Computed values

Q: What does r2SCAN meta-GGA give for a (100)-oriented surface of Hf3ZnGa3 (space group C2/m) (thickness t = 9.5 Å)?
A: The surface energy σ is 1.9 J m⁻².

Q: What does HISS give for a (0001)-oriented surface of Ta2W (space group P-3m1) (thickness t = 8.5 Å) (remark: doubtful: it includes the strain energy of another functional's geometry)?
A: The surface energy σ is 3.3 J m⁻².

Task: estimate the PET-OMat-S (machine-learned potential) result for a (001)-oriented surface of Ni8Al (space group I4/mmm) (thickness t = 3.5 Å).
Answer: surface energy σ 2.3 J m⁻²

Q: What does DFT (PBEsol) give for a (001)-oriented surface of ScRhAs (space group Pnma) (thickness t = 11.2 Å)?
A: The surface energy σ is 1.9 J m⁻².

Q: What does DFT (PBEsol) give for a (010)-oriented surface of Ga2AlAsTe3 (space group Cm) (thickness t = 4.1 Å)?
A: The surface energy σ is 0.4 J m⁻².

Task: estimate the SCAN+rVV10 result for the (110) surface of RhPt5 (space group P4/mmm) (7.8 Å film) (remark: doubtful: it includes the strain energy of another functional's geometry).
Answer: surface energy σ 2.5 J m⁻²

Task: estimate the HSE06 hybrid DFT result for a (010)-oriented surface of RbAu2PSe4 (space group I222) (thickness t = 12.0 Å).
Answer: surface energy σ 0.1 J m⁻²

Q: What does r2SCAN+D4+SOC give for a (101)-oriented surface of Sr2Cu (space group I4/mcm) (thickness t = 10.3 Å) (remark: doubtful: it includes the strain energy of another functional's geometry)?
A: The surface energy σ is 0.4 J m⁻².

Task: estimate the DFT (PBEsol) result for a (100)-oriented surface of AgCu2Al2 (space group P4/mbm) (thickness t = 3.6 Å).
Answer: surface energy σ 1.2 J m⁻²

Task: estimate the DFT (PBEsol) result for a (010)-oriented surface of CsVSSe2 (space group P-1) (thickness t = 13.1 Å).
Answer: surface energy σ 0.3 J m⁻²

Q: What does optB88-vdW give for a (11-20)-oriented surface of Cu3Al4 (space group R-3m) (thickness t = 7.0 Å) (remark: doubtful: it includes the strain energy of another functional's geometry)?
A: The surface energy σ is 1.2 J m⁻².

Q: What does r2SCAN meta-GGA give for the (100) surface of RuRh3 (space group I4/mmm) (7.5 Å film)?
A: The surface energy σ is 2.9 J m⁻².

Task: estimate the optB88-vdW result for a (101)-oriented surface of Zr4RuRh (space group P4/mmm) (thickness t = 9.4 Å) (remark: doubtful: it includes the strain energy of another functional's geometry).
Answer: surface energy σ 2.1 J m⁻²

Task: estimate the optB88-vdW result for a (100)-oriented surface of ordered Hg0.6Zn0.4Te (space group C2) (thickness t = 15.0 Å).
Answer: surface energy σ 0.5 J m⁻²

Q: What does HSE06 hybrid DFT give for a (11-20)-oriented surface of BaSrPtZn (space group R3m) (thickness t = 8.9 Å) (remark: doubtful: it includes the strain energy of another functional's geometry)?
A: The surface energy σ is 0.5 J m⁻².

Task: estimate the r2SCAN meta-GGA result for a (001)-oriented surface of perovskite NaCoF3 (thickness t = 10.7 Å) (remark: not the ground state).
Answer: surface energy σ 0.6 J m⁻²

Q: What does PET-MAD-S 1.6 (machine-learned potential) give for a (110)-oriented surface of BaPdZnSb2 (space group P4/nmm) (thickness t = 7.1 Å)?
A: The surface energy σ is 0.6 J m⁻².

Q: What does DFT-LDA give for a (11-20)-oriented surface of MgPbSSe (space group P-6m2) (thickness t = 6.0 Å) (remark: doubtful: it includes the strain energy of another functional's geometry)?
A: The surface energy σ is 0.8 J m⁻².

Task: estimate the HSE06 hybrid DFT result for a (010)-oriented surface of ordered Sc0.2In0.8N (space group Cm) (thickness t = 7.0 Å).
Answer: surface energy σ 1.5 J m⁻²

Q: What does r2SCAN meta-GGA give for the (110) surface of HfPd2Cu (space group P4/mmm) (9.4 Å film)?
A: The surface energy σ is 1.5 J m⁻².

Q: What does r2SCAN meta-GGA give for a (110)-oriented surface of RhNi4 (space group I4/m) (thickness t = 7.9 Å)?
A: The surface energy σ is 2.6 J m⁻².

Task: estimate the DFT (PBEsol) result for the (001) surface of LiPrO2 (space group P21/c) (5.5 Å film).
Answer: surface energy σ 0.8 J m⁻²

Task: estimate the r2SCAN+rVV10 result for a (100)-oriented surface of LuCo2Ge2 (space group I4/mmm) (thickness t = 7.7 Å).
Answer: surface energy σ 2.3 J m⁻²

Task: estimate the DFT (PBEsol) result for a (10-11)-oriented surface of Co2Ni2Cu3 (space group R-3m) (thickness t = 8.5 Å).
Answer: surface energy σ 2.4 J m⁻²